First-principles data

low-density non-crystalline InGaZnO$_4$ (mass density 4.75 g/cm³), Ga atom (bonded to 4 O; 2.21 Å from the defect) at interstitial H (charge +1; as a hydroxyl; nearest metals Ga at 2.2 Å, Zn at 2.3 Å, Zn at 2.4 Å, In at 3.1 Å and Ga at 3.1 Å) by r2SCAN (remark: not checked against measurements; a learned potential made the glass; includes a lasting rearrangement of the glass; without the cell's charged background, about 0.2 eV higher per unit of positive charge; with the core hole its sign may differ) -> initial-state Ga 1s binding-energy shift (relative to its element's mean in the defect-free film) 0.47 eV, initial-state Ga 1s binding-energy shift (relative to the same atom without the defect) 0.35 eV